Calculated properties

[transition-state theory on optB88-vdW//r2SCAN+rVV10] non-crystalline HfO₂ with an areal fluorine density of 6.7 atoms nm⁻², reaction MoO2Cl2 → MoO2Cl* + Cl* at a full inhibitor layer of butanethiol (bound by BuSH + F* → C4H9S* + HF; 4.2 per nm²), surface cell area 1.19 nm², p = 10 Pa (remark: not checked against measurements; from a constrained structure, not a true saddle; one patch of a glass that a learned potential made; other bonds change too; the product can fall back, so it assumes a further step that takes 1 s; the slab has a lower form; with estimated vibrations): log10 of the net rate per site in s⁻¹, ignoring competing reactions (250 °C) = -12.7, log10 of the net rate per site in s⁻¹, ignoring competing reactions (400 °C) = -12.8, log10 of the net rate per site in s⁻¹, ignoring competing reactions (550 °C) = -12.9